First-principles data

Compound, System, Theory, Remark, "log10 of the equilibrium fractional coverage by the intact molecule at 250 °C, ignoring reactions"
amorphous HfO2 with 6.7×10¹⁴ OH/cm², "HfCl4 adsorbed on a full inhibitor layer of butanoic acid (bound by nPrCOOH + OH* → C4H7O2* + H2O; 5.0 per nm²), lateral cell area 1.19 nm², under 10 Pa of gas", transition-state theory on r2SCAN+rVV10, not checked against measurements; one patch of a glass that a learned potential made; with estimated vibrations, -9.0